{"formula": "a-InGaZnO₄ at a low density of 4.75 g/cm³", "case": "Zn atom (bonded to 4 O; 3.86 Å from the defect) at interstitial H (charge -1; as a hydroxyl; nearest metals Zn at 2.5 Å, In at 2.9 Å, Ga at 3.3 Å, Ga at 3.4 Å and Zn at 3.6 Å)", "xc": "r2SCAN", "remark": "such values missed their lab check; a learned potential made the glass; it may ionize in a larger cell; metals trap two of the electrons, and in HSE06 such forms are almost never as stable as charge +1", "quadrupole coupling C_Q of ⁶⁷Zn [MHz]": 10.4, "field-gradient asymmetry η": 0.58}